{"formula": "a Ge dangling bond (backed by two Si and one Ge) near the interface of SiO2 on relaxed Si0.25Ge0.75(001)", "case": "0.9 Å into the Si0.25Ge0.75 from interface 1, total charge +1, reaction: Ge-H → bare Ge + H in a nearby bond", "xc": "HISS", "remark": "one path at one site in one model; an end point may not be fully relaxed; the products have a lower arrangement; the same calculation in HSE06 missed its lab check", "energy of the final state relative to the neutral passivated site alone and a hole at the valence-band edge of Si0.25Ge0.75 [eV]": 2.18}
{"formula": "Re at the coincidence interface of Cu(111) with Ta-terminated WC-type TaN(0001)", "case": "one solute atom per 0.66 nm², matched at 4:3 surface cells, rotated by 30°, TaN strained by -0.6% and -0.6%", "xc": "RPBE", "remark": "not checked against measurements; an idealized interface, with no sites tried inside the TaN", "E_seg,min (from a bulk Cu substitutional site, negative if bound) [eV]": -1.34}
{"formula": "h-BN", "sg": "P63/mmc, hexagonal", "case": "O_N–C_N, at the measured lattice, charge +1, spin 1/2, about Cs symmetry, nucleus: N with 3 B at 1.42 to 1.46 Å, 2.52 Å from the atom with the most spin", "xc": "PBEsol on HSE06 geometries", "¹⁴N isotropic hyperfine coupling constant [MHz]": 0.35, "¹⁴N dipolar HFCC A_dip (A∥ = A_iso + 2A_dip) [MHz]": 1.64, "¹⁴N nuclear quadrupole coupling constant [MHz]": -0.68, "Voronoi atomic spin population ρ [electrons]": 0.031}
{"formula": "an O vacancy near the interface of orthorhombic Hf0.5Zr0.5O2(100) on amorphous Al2O3", "case": "3.9 Å into the amorphous Al2O3 from interface 2, at a site bonded to 3 Al", "xc": "HSE06", "remark": "one site in one model; shallow levels aren't counted; a nearby site is lower; a lower state of another sort isn't counted; includes a wider rearrangement of the stack; a lower structure may be missing", "stable charge state with the Fermi level at the VBM of orthorhombic Hf0.5Zr0.5O2 [e]": 2, "stable charge state with the Fermi level at the CBM of orthorhombic Hf0.5Zr0.5O2 [e]": 0.00}
{"formula": "decomposition of adsorbed CHCHCHCC to adsorbed C2H2 and adsorbed CHCC on Hf/N-terminated HfN(100)", "xc": "harmonic transition-state theory on rev-vdW-DF2", "remark": "this method missed its lab check on barriers", "log10(kf/s⁻¹) at 200 °C": 0.6, "log10(kf/s⁻¹) at 300 °C": 2.7, "log10(kf/s⁻¹) at 400 °C": 4.2, "log10 of the reverse reaction rate per site in s⁻¹ at unit coverages and 300 °C": 9.9}
{"formula": "HfO2(001) (monoclinic, clean surface)", "case": "F atom (bonded to 2 Hf of the surface; F-surface Hf 2.11 to 2.12 Å) of reacted hexafluorobutadiene (split into C4F4 (on Hf and O) and 2 × F (on Hf)), surface concentration Γ = 0.95 nm⁻²", "xc": "r2SCAN ΔSCF on r2SCAN+rVV10 geometries", "remark": "not checked against measurements; the surface is metastable, as it has a lower form; other products may be lower", "F 1s BE shift from gas-phase C4F6 F bonded to C with a 1.35 Å F–C bond [eV]": -2.98, "initial-state part of the F 1s shift (relative to F bonded to C in gaseous C4F6, F-C 1.35 Å) [eV]": -1.12, "final-state (screening) part of the F 1s shift (relative to F bonded to C in gaseous C4F6, F-C 1.35 Å) [eV]": -1.86}
{"formula": "C", "sg": "Fd-3m", "case": "B on C's site next to a vacancy of C, net spin 2 μB at charge -1 and 1 μB at charge -2", "xc": "HISS", "remark": "the pair isn't bound at some charges; this method missed its lab check", "charge-state transition level (−1/−2) referenced to the VBM [eV]": 4.87, "charge-state transition level (−1/−2) under the CBM [eV]": 1.15}
{"formula": "polar orthorhombic (Pca21) HfO2 with Sc on 6.25% of the cation sites and V on 6.25% of the cation sites", "case": "stress-free, one quasi-random Hf28Sc2V2O64 cell, uniform polarization reversal with the polar and spacer layers swapping roles", "xc": "HSE06 on r2SCAN+rVV10 geometries", "remark": "not checked against measurements; may be too low, as this method's own top may lie elsewhere; another path to the same state is lower", "energy barrier for polarization reversal [meV per formula unit]": 10.5}
{"formula": "HfZrO4 (hafnium zirconium oxide)", "sg": "Pc, monoclinic", "case": "Ti_Hf–Al_Zr, polar orthorhombic phase, Hf and Zr in alternate (001) planes, charge -2, spin 1/2, about C1 symmetry, nucleus: O with 1 Ti at 2.11 Å, 2 Zr at 2.15 to 2.31 Å and 1 Hf at 2.18 Å, 2.11 Å from the atom with the most spin", "xc": "PBEsol on HSE06 geometries", "a_iso(¹⁷O) [MHz]": 3.30, "anisotropic part b of the ¹⁷O hyperfine interaction (A∥ = a_iso + 2b) [MHz]": -1.90, "nuclear quadrupole coupling constant of ¹⁷O [MHz]": -1.00, "Voronoi atomic spin population ρ [electrons]": 0.017}
{"formula": "polar orthorhombic (Pca21) ZrO2 with Ba on 6.25% of the cation sites and Nb on 12.5% of the cation sites", "case": "stress-free, one quasi-random Zr26Nb4Ba2O64 cell, uniform polarization reversal with the polar and spacer layers swapping roles", "xc": "r2SCAN+rVV10", "remark": "this method missed its lab check; real films switch at far lower fields", "intrinsic switching field from the maximum slope of the energy path, forward [MV/cm]": 9.6, "intrinsic coercive field from the maximum slope of the switching path, backward [MV/cm]": 7.6}
{"formula": "hydroxylated α-cristobalite SiO2(101) with 4.9 single silanols per nm²", "case": "reaction O-Fe(C5H5)* + NH3 → O-Fe(NH2)* + CpH (co-reactant's ligand exchange; following O-H* + FeCp2 → O-Fe(C5H5)* + CpH; the grafted Fe is bonded to one O and one OH of the surface), lateral cell area of 1.63 nm²", "xc": "transition-state theory on ωB97M-V//r2SCAN+rVV10", "remark": "r2SCAN+rVV10 missed its lab check on barriers; a lower path may exist", "log10 of the gas-surface reaction rate in s⁻¹ per free site at a reactant gas pressure of 1 Torr and 200 °C": -5.6, "log10 of the gas-surface reaction rate in s⁻¹ per free site at a reactant gas pressure of 1 Torr and 300 °C": -4.2, "log10 of the gas-surface reaction rate in s⁻¹ per free site at a reactant gas pressure of 1 Torr and 400 °C": -3.3, "log10 k_ads→TS (k in s⁻¹) at 100 °C": -9.3, "log10 k_ads→TS (k in s⁻¹) at 200 °C": -4.7, "log10 k_ads→TS (k in s⁻¹) at 300 °C": -1.7}
{"formula": "GaN (gallium nitride)", "case": "Mg_Ga–As_N, charge 0, spin 1/2, about C3v symmetry, nucleus: Ga with 4 N at 1.91 to 1.96 Å, 3.7 Å from the atom with the most spin, mean of 6 alike", "xc": "r2SCAN on HSE06 geometries", "nuclear quadrupole coupling constant (NQCC) of gallium-69 [MHz]": -11.4, "Voronoi atomic spin population ρ [electrons]": -0.001}
{"formula": "otherwise H-passivated (111) surface of Si", "case": "band of the scissor of BH2 bonded to Si (one mode per cell) at the reacting site after the step BH3(g) → BH2* + H* (at two neighbouring top atoms (bare Si and bare Si)), A_cell = 1.2 nm²", "xc": "r2SCAN+rVV10", "remark": "the product may have lower forms", "harmonic frequency [cm-1]": 1132, "harmonic frequency of the deuterated isotopologue (D replacing H) [cm-1]": 864}
{"formula": "bare C54-TiSi2(001)", "case": "Br atom (bonded to Ti of the surface; one of 2 alike) of reacted Br2 (split into 2 × Br (on Ti)), coverage 0.64 per nm²", "xc": "RPBE ΔSCF on r2SCAN+rVV10 geometries", "remark": "not checked against measurements; the thin slab distorts; the surface is metastable, as it has a lower form; other products may be lower", "Br 3d5/2 XPS BE shift (ref. Br bonded to Br in Br2 gas, adsorbate-free surface WF added) [eV]": -5.22}
{"formula": "low-density non-crystalline InGaZnO4 (mass density 5.24 g/cm³)", "case": "Ga atom (neighbours O at 1.84, 1.86 and 1.96 Å; nearest metal Zn at 2.74 Å; 1.85 Å from the defect) with the most spin in its sphere at an O vacancy holding one H (charge 0; as H on metal; the missing O was bonded to 2 Ga and 1 Zn; nearest metals Zn at 1.6 Å, Ga at 1.9 Å, Ga at 2.7 Å, Zn at 2.8 Å and Zn at 3.6 Å)", "xc": "LAK on r2SCAN geometries", "remark": "not checked against measurements; a learned potential made the glass; the isotropic part lacks core polarization; this form is never the stable one in HSE06", "⁶⁹Ga Fermi-contact hyperfine constant [MHz]": 2699, "⁶⁹Ga principal hyperfine coupling (smallest in magnitude) [MHz]": 2614, "intermediate-magnitude ⁶⁹Ga A-tensor principal component [MHz]": 2616, "⁶⁹Ga hyperfine coupling Azz (largest-magnitude principal value) [MHz]": 2866}
{"formula": "gaseous Zr(CF3)(OMe)3", "case": "name: trimethoxo(trifluoromethyl)zirconium", "xc": "G0W0@ωB97X-D3(BJ)//ωB97X-D3(BJ)", "remark": "not checked against measurements", "binding energy of the occupied level numbered 7 from the HOMO, degenerate sets counted once [eV]": 15.5, "binding energy of the occupied level numbered 8 from the HOMO, degenerate sets counted once [eV]": 15.5, "binding energy of the occupied level numbered 9 from the HOMO, degenerate sets counted once [eV]": 15.7, "binding energy of the occupied level numbered 10 from the HOMO, degenerate sets counted once [eV]": 15.9, "binding energy of the occupied level numbered 11 from the HOMO, degenerate sets counted once [eV]": 15.9, "binding energy of the occupied level numbered 12 from the HOMO, degenerate sets counted once [eV]": 17.6}